GGA-PBE gives CdNiSi2O6 in C2/c a magnetic moment per atom of 0.20 Bohr magnetons per atom.

GGA-PBE predicts that VAg4Cd in Cmc21 has a magnetic moment per atom of 0.00 Bohr magnetons per atom.